DFT results

BaPtGa (P-6m2) by r2SCAN -> density of electronic states g(E) within roughly 0.2 eV on either side of the Fermi level 0.745 states/eV per atom, average Fermi velocity 4.425 10⁵ m/s, ħω_p (directional average) 4.431 eV, intraband plasma frequency ω_p (E ∥ ab) 4.937 eV, ħω_p,c 3.188 eV, direction-averaged ρλ 15.78 10⁻¹⁶ Ω m²
NbTi₃C₄ (niobium titanium carbide) (Cmmm) by LAK -> density of electronic states g(E) within roughly 0.2 eV on either side of the Fermi level 0.217 states/eV per atom
ordered Ta₀.₅Nb₀.₅W₃ (P4/mmm) by LAK (remark: doubtful: the k-mesh, or the interpolation on it, may be too coarse) -> density of electronic states g(E) within roughly 0.2 eV on either side of the Fermi level 0.351 states/eV per atom
ordered AuBr₁.₅Cl₀.₅ (Pm), P = 2 GPa by r2SCAN+D3(BJ) -> density of electronic states g(E) within roughly 0.2 eV on either side of the Fermi level 0.736 states/eV per atom